Simulation summary

compound	space group	method	computed E_gap [eV]
C2H2Cu3I2N3	P2/c	HSE	3.63
PbCePa2O8	I-4m2	HSE	1.29